When one Pt atom filling a single Si vacancy 3.0 Å beneath the Co/Si-terminated (100) facet of CoSi is calculated with RPBE on rescaled rev-vdW-DF2 geometries (remark: the same calculation in rev-vdW-DF2 missed its lab check on pure metals), the segregation energy (from the like site 4.4 Å deep, negative if this site is favored) is -0.07 eV.
We ran HSE06 on r2SCAN geometries on Ti substituting for Al at the I2 intrinsic stacking fault on (0001) in aluminium nitride (space group P6₃mc, hexagonal) (charge +1) (remark: not checked against measurements) and found that its segregation energy (on the site nearest the fault plane, negative if bound, from the side of the polar fault on which the guest's energy is lower) is 0.329 eV and its segregation energy (on the lowest site near the fault, negative if bound, from the side of the polar fault on which the guest's energy is lower) is 0.010 eV.
We ran PBEsol on r2SCAN geometries on interstitial H at the intrinsic stacking fault on (111) in Cu (space group Fm-3m) (remark: not checked against measurements) and found that its segregation energy (on the lowest site in the fault, negative if bound) is -0.053 eV.
We ran r2SCAN on (0001) intrinsic stacking fault of type I1 with an H interstitial in indium mononitride (space group P6₃mc, hexagonal) (charge +1) (remark: not checked against measurements) and found that its segregation energy (on the lowest site in the fault, negative if bound, from the side of the polar fault on which the guest's energy is lower) is -0.019 eV.
When Sn substituting for C at the (111) coherent twin boundary in carbon (space group Fd-3m, cubic) (charge 0) is calculated with HSE06 on r2SCAN geometries (remark: not checked against measurements), the segregation energy (on the site nearest the fault plane, negative if bound) is -0.466 eV.
When Pt substituting for Al at the (110) antiphase boundary in ruthenium monoaluminide (space group Pm-3m, cubic) (with a shift of 1/2[1-11], after sliding sideways from the ideal structure) is calculated with PBEsol on r2SCAN geometries (remark: not checked against measurements), the segregation energy (on the site nearest the fault plane, negative if bound) is -0.441 eV.
We ran r2SCAN on substitutional Ga on the Ir site at the maximum of the generalized stacking fault energy (GSFE) curve for 1/6[11-2] slip on the (111) plane in iridium (space group Fm-3m, cubic) (remark: not checked against measurements) and found that its segregation energy (on the site nearest the fault plane, negative if bound) is -0.174 eV and its change in the fault energy per 1% of sites (estimated for a dilute random solution) is -9.7 mJ/m².
When B on Ge's site at the coherent twin boundary on (111) in Ge (space group Fd-3m) (charge -1) is calculated with PBEsol on rescaled r2SCAN geometries (VASP) (remark: not checked against measurements), the segregation energy (on the site nearest the fault plane, negative if bound) is 0.066 eV and the segregation energy (on the lowest site near the fault, negative if bound) is 0.003 eV.
When Ge substituting for Ru at the (10-12) coherent twin boundary in elemental ruthenium (space group P6₃/mmc, hexagonal) is calculated with RPBE on r2SCAN geometries (remark: not checked against measurements; the reference site may not be converged), the segregation energy (on the tighter site in the fault plane, negative if bound) is -0.733 eV.
When Ge substituting for Pt at an intrinsic stacking fault (ISF) on (111) in platinum (space group Fm-3m, cubic) is calculated with RPBE on r2SCAN geometries (remark: not checked against measurements; a lower structure may be missing; may be too low, as whole planes slid), the segregation energy (on the site nearest the fault plane, negative if bound) is -0.565 eV.
When Sb on Mo's site at the top of the slip by 1/2[1-11] on (110) in Mo (space group Im-3m) is calculated with r2SCAN (remark: not checked against measurements; the reference site may not be converged), the segregation energy (on the site nearest the fault plane, negative if bound) is -0.838 eV and the change in the fault energy per 1% of sites (estimated for a dilute random solution) is -33.4 mJ/m².
We ran PBEsol on r2SCAN geometries on Au substituting for Rh at the (111) coherent twin boundary in metallic rhodium (space group Fm-3m, cubic) (remark: not checked against measurements) and found that its segregation energy (on the site nearest the fault plane, negative if bound) is -0.015 eV.
When F substituting for Te at an intrinsic stacking fault (ISF) on (111) in zinc telluride (space group F-43m, cubic) (charge +1) is calculated with r2SCAN (remark: not checked against measurements), the segregation energy (on the site nearest the fault plane, negative if bound, from the side of the polar fault on which the guest's energy is lower) is -0.003 eV.
When As substituting for N at an intrinsic stacking fault (ISF) on (111) in boron nitride (space group F-43m, cubic) (charge 0) is calculated with r2SCAN (remark: not checked against measurements), the segregation energy (on the site nearest the fault plane, negative if bound) is -0.235 eV and the change in the fault energy per 1% of sites (estimated for a dilute random solution) is -2.2 mJ/m².
We ran RPBE on r2SCAN geometries on Zr substituting for Ni at the (110) antiphase boundary in nickel monoaluminide (space group Pm-3m, cubic) (with a shift of 1/2[1-11], after sliding sideways from the ideal structure) (remark: not checked against measurements) and found that its segregation energy (on the site nearest the fault plane, negative if bound) is -0.703 eV.
We ran HSE06 on r2SCAN geometries on substitutional Tl on the Si site at the (111) extrinsic stacking fault in carborundum (space group F-43m, cubic) (charge -1) (remark: not checked against measurements) and found that its segregation energy (on the site nearest the fault plane, negative if bound, from the side of the polar fault on which the guest's energy is lower) is 0.134 eV and its segregation energy (on the lowest site near the fault, negative if bound, from the side of the polar fault on which the guest's energy is lower) is -0.024 eV.
When one tin atom incorporated on the nickel sublattice of NiSi at 0.3 Å below the Ni/Si-terminated (111) face (axes b < a < c, Sn relaxes off the site) is calculated with rev-vdW-DF2 (remark: this method missed its lab check on pure metals; metastable, as the impurity lies lower away from the site; reference state: metastable, as a structure with a displaced host atom lies over 1 eV lower), the segregation energy (from the like site 4.0 Å deep, negative if this site is favored) is -3.05 eV.
When the B_Ni substitutional defect 0.7 Å beneath the Ni-terminated (100) surface of δ-Ni₂Si (axes b < a < c) is calculated with RPBE on rescaled rev-vdW-DF2 geometries (remark: the same calculation in rev-vdW-DF2 missed its lab check on pure metals), the segregation energy (from the like site 3.8 Å deep, negative if this site is favored) is -0.18 eV.
When substitutional Si on the N site at the maximum of the generalized stacking fault energy (GSFE) curve for 1/2[1-10] slip on the (110) plane in titanium(III) nitride (space group Fm-3m, cubic) is calculated with r2SCAN (remark: not checked against measurements), the segregation energy (on the site nearest the fault plane, negative if bound) is -0.978 eV.
When substitutional Bi on the N site at the (0001) extrinsic stacking fault in gallium mononitride (space group P6₃mc, hexagonal) (charge 0) is calculated with PBEsol on r2SCAN geometries (remark: not checked against measurements), the segregation energy (on the site nearest the fault plane, negative if bound) is -0.060 eV and the segregation energy (on the lowest site near the fault, negative if bound) is -0.101 eV.
When Si substituting for Ga at the (110) antiphase boundary in gallium(III) antimonide (space group F-43m, cubic) (charge +1) is calculated with HSE06 on r2SCAN geometries (VASP) (remark: not checked against measurements), the segregation energy (on the site nearest the fault plane, negative if bound) is -0.213 eV.
When Pd substituting for Ir at the (110) antiphase boundary in IrAl (space group Pm-3m, cubic) (with a shift of 1/2[1-11], after sliding sideways from the ideal structure) is calculated with RPBE on r2SCAN geometries (remark: not checked against measurements), the segregation energy (on the site nearest the fault plane, negative if bound) is -0.656 eV.
When Si on As's site at the antiphase boundary on (110) in AlAs (space group F-43m) (after sliding sideways from the ideal structure, charge -1) is calculated with r2SCAN (remark: not checked against measurements; the reference site may not be converged), the segregation energy (on the site nearest the fault plane, negative if bound) is -0.588 eV.
We ran RPBE on r2SCAN geometries on Bi on W's site at the top of the slip by 1/2[1-11] on (110) in W (space group Im-3m) (remark: not checked against measurements) and found that its segregation energy (on the site nearest the fault plane, negative if bound) is -1.349 eV.